* PbGa2O5 (space group Cmcm), gap: HSE06, wavelength: 589, thickness: 500: an independent-particle absorption spectrum (r2SCAN, shifted to HSE06's gap) computed absorption onset offset E_onset − E_g 0.69 eV, real refractive index (589 nm) 2.13, birefringence Δn at 589 nm 0.196
* La3Mg4Si4 (space group Immm, #71): r²SCAN width of the hyperbolic energy window 0.00 eV, C* 4, lightness index L* 73, a* value -1, CIELAB b* -4, smallest principal value of ħω_p 2.31 eV